- orthorhombic MgCdZn$_3$Se$_5$ in Imm2: r2SCAN hole effective mass (harmonic mean over directions) 0.356 m_0
- monoclinic Rb$_2$LaYO$_4$ in P2/m, lattice fixed to that of K$_2$LaYO$_4$: r2SCAN hole effective mass (harmonic mean over directions) 1.049 m_0, median of the energy distribution of optical transitions 9.851 eV
- vacancy-ordered double perovskite Rb$_2$SeBr$_6$, under 2 GPa: mTASK hole effective mass (harmonic mean over directions) 1.626 m_0
- tetragonal BePb$_3$S$_4$ in I$\bar{4}$2m: PBEsol (remark: doubtful: the gap is so narrow that the bands may be inverted) hole effective mass (harmonic mean over directions) 0.461 m_0
- C8H8I4 in P21/c, +2% uniaxial strain along [010]: rVV10 hole effective mass (harmonic mean over directions) 1.347 m_0, elastic strain energy 0.261 meV atom⁻¹, tension-positive uniaxial stress 0.275 GPa
- monoclinic CsVCl$_6$ in C2/m: HISS (remark: doubtful) hole effective mass (harmonic mean over directions) 3.171 m_0
- monoclinic C$_2$H$_8$N$_2$ in P2$_1$/c: r²SCAN+D4 (remark: doubtful) hole effective mass (harmonic mean over directions) 1.517 m_0
- rhombohedral BaAl$_2$GeO$_6$ in R$\bar{3}$: r2SCAN hole effective mass (harmonic mean over directions) 1.906 m_0
- Ca2MgSO6 in Fm-3m: PBEsol (remark: doubtful) hole effective mass (harmonic mean over directions) 1.071 m_0
- monoclinic Ca$_2$GeO$_4$ in P2$_1$/c: r2SCAN (remark: doubtful) hole effective mass (harmonic mean over directions) 3.664 m_0
- triclinic C$_8$H$_6$O$_4$S$_2$W in P$\bar{1}$, under 2 GPa: rVV10 hole effective mass (harmonic mean over directions) 3.516 m_0
- C4H12F4O2Se2Sn2 in P-1, at 1 GPa: r²SCAN+D3(BJ)-ATM hole effective mass (harmonic mean over directions) 2.065 m_0
- MgO in R3m: PBEsol hole effective mass (harmonic mean over directions) 1.064 m_0, median of the energy distribution of optical transitions 9.057 eV
- tetragonal MgZn$_4$S$_3$Se$_2$ in I$\bar{4}$m2: PBEsol hole effective mass (harmonic mean over directions) 0.381 m_0, VRH shear modulus G 26.95 GPa, Young's modulus (Voigt–Reuss–Hill average) 71.47 GPa, second-order elastic constant C$_{11}$ 115.2 GPa, second-order elastic constant C$_{12}$ 32.70 GPa
- monoclinic IrSbP in P2$_1$/c, under biaxial strain of +0.8% in the (001) plane: TASK (remark: doubtful) hole effective mass (harmonic mean over directions) 0.308 m_0
- monoclinic CaTe$_2$O$_5$ in C2/c: r2SCAN hole effective mass (harmonic mean over directions) 2.197 m_0
- triclinic C$_{16}$H$_{10}$ZnN$_4$O$_2$ in P$\bar{1}$, under 2 GPa: N12 hole effective mass (harmonic mean over directions) 2.145 m_0
- hexagonal SiO$_2$ in P6$_3$22, -2.4% [0001] uniaxial strain: HSE06 (remark: doubtful) hole effective mass (harmonic mean over directions) 1.545 m_0
- C24H20ClNO2Te2 in P-1: rev-vdW-DF2 (remark: doubtful) hole effective mass (harmonic mean over directions) 5.758 m_0
- monoclinic tetrathiafulvalene (C$_6$H$_4$S$_4$): optB88-vdW hole effective mass (harmonic mean over directions) 2.177 m_0
- monoclinic C$_5$FeO$_5$ in C2/c, under biaxial strain of -2.4% in the (100) plane: r²SCAN+rVV10 (remark: doubtful) hole effective mass (harmonic mean over directions) 5.872 m_0
- orthorhombic Ti$_3$Ni$_3$GeSi$_2$ in Imm2: LDA hole effective mass (harmonic mean over directions) 1.082 m_0
- monoclinic KAuCdSe$_2$ in P2/c: r2SCAN hole effective mass (harmonic mean over directions) 0.808 m_0, VRH shear modulus G 8.09 GPa, Young's modulus (Voigt–Reuss–Hill average) 21.62 GPa, Poisson's ratio from the Hill-averaged bulk and shear moduli 0.337, aggregate compressional wave velocity V$_P$ 2.374 km/s
- monoclinic Mg$_2$Cd$_2$Zn$_3$S$_7$ in Cm: PBEsol hole effective mass (harmonic mean over directions) 0.450 m_0
- Rb2Al2As2O in C2/m: LAK (remark: doubtful) hole effective mass (harmonic mean over directions) 0.521 m_0
- trigonal HgMg$_2$S$_3$ in P3m1: PBEsol hole effective mass (harmonic mean over directions) 0.365 m_0
- cubic ZrSi$_5$N$_8$ in F$\bar{4}$3m: GLLB-SC hole effective mass (harmonic mean over directions) 1.794 m_0
- AgCd2AlS4 in Aem2: mTASK (remark: doubtful) hole effective mass (harmonic mean over directions) 0.897 m_0
- zircon LuVO$_4$, under biaxial strain of +3% in the (001) plane: AM05 hole effective mass (harmonic mean over directions) 4.393 m_0
- monoclinic CdGa$_4$P$_4$Se in Cm: PBEsol (remark: doubtful: it relaxed to a cell whose proportions differ from the given one's by over 8%) hole effective mass (harmonic mean over directions) 0.225 m_0
- triclinic La$_4$InGa$_3$O$_{12}$ in P$\bar{1}$: PBEsol hole effective mass (harmonic mean over directions) 2.531 m_0, VRH shear modulus G 71.65 GPa, Young's modulus (Voigt–Reuss–Hill average) 187.8 GPa, Poisson's ratio from the Hill-averaged bulk and shear moduli 0.310, aggregate compressional wave velocity V$_P$ 6.008 km/s
- tetragonal LaGaH$_4$F$_2$ in I4/mmm, lattice fixed to that of LuGaH$_4$F$_2$: r2SCAN hole effective mass (harmonic mean over directions) 0.469 m_0